Simulation summary

InSrNaAs2 (space group C2/m, No. 12) by r2SCAN+rVV10 => heat of formation -0.8 eV per atom
Zn3Cr (space group Cmcm, No. 63) by r²SCAN => heat of formation 0.0 eV per atom
Ag5LaBa2O6 (space group C2/m, No. 12) by r²SCAN => heat of formation -1.5 eV per atom
In4Hf2Y (space group I4/mmm, No. 139) by r²SCAN => heat of formation -0.4 eV per atom
ScRu3Al2 (space group Cmmm) by r²SCAN => heat of formation -0.7 eV per atom
Co12Mg2As7 (space group P-6, No. 174) by r²SCAN => heat of formation -0.2 eV per atom
Na2CeNpBr8 (space group P-1) by r2SCAN+U => heat of formation -2.0 eV per atom
Li2USnCl8 (space group P-1) by r2SCAN+U => heat of formation -1.8 eV per atom
MoCu3Te4 (space group P-43m, No. 215) by r2SCAN+rVV10 => heat of formation -0.1 eV per atom
SbNS (space group P21/c, No. 14) by r2SCAN+rVV10 => heat of formation -0.1 eV per atom
Rh2Mg3Si3 (space group Pnma, No. 62) by r²SCAN => heat of formation -0.5 eV per atom
Mn4Nb9Ge (space group I4/mcm, No. 140) by r²SCAN => heat of formation -0.1 eV per atom
BiCoFeO5 (space group Pbam) by r2SCAN+U => heat of formation -1.3 eV per atom
Pt6CrW (space group P4/mmm, No. 123) by r²SCAN => heat of formation -0.3 eV per atom
NiGaB2O6 (space group P-1, No. 2) by r2SCAN+U => heat of formation -2.1 eV per atom
V2ZnS4 (space group Ima2, No. 46) by r²SCAN => heat of formation -1.1 eV per atom
C17H16O2 (space group P-1, No. 2) by r2SCAN+rVV10 => heat of formation -0.1 eV per atom
FeSrLi3N3 (space group R-3, No. 148) by r²SCAN => heat of formation -0.6 eV per atom
AlCu2Y5 (space group I4/mcm, No. 140) by r²SCAN => heat of formation -0.2 eV per atom
GaRu6Ti5 (space group Immm, No. 71) by r²SCAN => heat of formation -0.8 eV per atom
Pd6Mg2B (space group Fm-3m, No. 225) by r²SCAN => heat of formation -0.6 eV per atom
GaZn2IrSc4 (space group R-3m, No. 166) by r²SCAN => heat of formation -0.7 eV per atom
Bi4Au3Y3 (space group I-43d, No. 220) by r2SCAN+rVV10 => heat of formation -0.8 eV per atom
Ga2Pd2Hf (space group Pmmn, No. 59) by r²SCAN => heat of formation -0.6 eV per atom